DFT results

We ran r2SCAN on tetragonal Nb3Cr in No. 123 and found that its cell volume per atom is 16.3 Å³/atom.